Simulation summary

## BaCaP₂Zn (Cmc2₁), point defect Fe_Zn
r2SCAN+rVV10 with HSE06 band edges results
zero-phonon line for electron capture in charge state +1: 0.69 eV
Franck-Condon shift d_FC for capture of an electron by a center of charge +1: 0.23 eV
average phonon energy for electron capture in charge state +1: 25 meV
lower limit on the Huang–Rhys factor for electron capture by a center of charge +1: 9.0
configuration-coordinate crossing-point barrier for electron capture by the +1 charge state: 0.23 eV
emission maximum assuming radiative electron capture by a center of charge +1: 0.46 eV

## Sr2InAl3 (Cm), (010) surface, ending in Sr2InAl3 over Sr2InAl3
DFT-r2SCAN results
E_surf: 0.86 J m⁻²

## KDy(SO4)2·H2O (P21/c), (011) surface, ending in H over 2 O (out of O2H), half a plane of K2O2H2, H (out of O2H) and O, from the bulk band edges
DFT-r2SCAN results
remark: 4f levels left out
E_vac − E_CBM: 0.90 eV

## BaAu2Sb2 (P21/m), (100) surface, ending in Sb over BaAuSb
r2SCAN+rVV10 results
Sb surface-atom displacement along the outward normal, referenced to the slab center: 0.10 Å

## (010) IrMg₂Sr surface (Cmcm), Sr-terminated, with 2 Mg beneath
DFT-r2SCAN results
E_surf: 0.61 J m⁻²

## tausonite (strontium titanate), point defect Ni_Ti
r2SCAN with HSE06 band edges results
remark: further charges may be stable; The perfect crystal gains by a distortion that a defect or a carrier set off in another calculation, so it is probably unstable at 0 K, and these numbers are for the undistorted form
zero-phonon line for electron capture in charge state -1: 1.85 eV
Franck-Condon shift d_FC for capture of an electron by a center of charge -1: 0.96 eV
average phonon energy for electron capture in charge state -1: 86 meV
lower limit on the Huang–Rhys factor for electron capture by a center of charge -1: 11.1
configuration-coordinate crossing-point barrier for electron capture by the -1 charge state: 0.21 eV
emission maximum assuming radiative electron capture by a center of charge -1: 0.89 eV

## K₃Ge(OH)S₃·H₂O (P1̄), point defect Al_Ge
r2SCAN with HSE06 band edges results
remark: further charges may be stable
FWHM at 300 K of the luminescence from electron capture by a centre of charge 0: 0.68 eV

## Ag2InGaO4 (P-3m1), Ag on In's site, in equilibrium with the phases into which the crystal would decompose
r2SCAN with HSE06 band edges results
defect formation energy E^f for a mid-gap Fermi level: 1.05 eV

## Se₄TcV (Cm)
r2SCAN+rVV10 results
closest atomic contact between neighboring layers: 3.71 Å

## high-pressure clinoenstatite (magnesium metasilicate), point defect V_Si, in the growth limit that most favours this defect
r2SCAN with HSE06 band edges results
E_form at the VBM (q = +2): 3.93 eV
E_form at the VBM (q = +1): 4.57 eV
E_form at the VBM (q = 0): 6.09 eV
E_form at the VBM (q = -1): 8.74 eV
E_form at the VBM (q = -3): 15.34 eV
E_form at the VBM (q = -4): 20.30 eV

## W₀.₅Mo₀.₅C (P6̄m2), random alloy
DFT-r2SCAN results
E_f: -0.17 eV atom⁻¹

## Cd₀.₉₃₈Sn₀.₀₆₂S (P6₃mc), random alloy
DFT-HSE06 results
calculated bandgap: 1.32 eV

## (110) cesium strontium fluoride surface (Pm3̄m), terminated by half a layer of F, with CsSrF beneath
DFT-r2SCAN results
calculated E_g,surf: 6.23 eV

## L21 AlPd₂Zr, point defect V_Al×, Al-rich chemical potentials
DFT-r2SCAN results
energy of formation with atoms fixed at their unrelaxed positions: 2.65 eV
ΔM_tot: 0.0 Bohr magnetons

## F₂Mg₂O₃Se (Pnma), point defect V_F
DD-RSH-CAM results
remark: further charges may be stable
trap level E_t − E_v (+/0): 6.57 eV
trap depth E_c − E_t (+/0): 2.56 eV
trap level E_t − E_v (0/-): 7.17 eV
trap depth E_c − E_t (0/-): 1.96 eV

## Se₄Y₂Zn (Fd3̄m), point defect Se_Zn, in the growth limit that most favours this defect
r2SCAN+rVV10 with HSE06 band edges results
remark: further charges may be stable
E_form at the VBM (q = +2): 1.25 eV
E_form at the VBM (q = +1): 1.36 eV
E_form at the VBM (q = 0): 1.65 eV